Simulation summary

La₂Ti₃O₉ (lanthanum titanium oxide) (P3̄c1), ion: La, by: vacancy, directions: 1
functional: r²SCAN (on a learned potential's structures, which DFT didn't relax again where its forces were small, with any size correction from that potential's own relaxations)
migration barrier for La by vacancies along the easiest path: 4.68 eV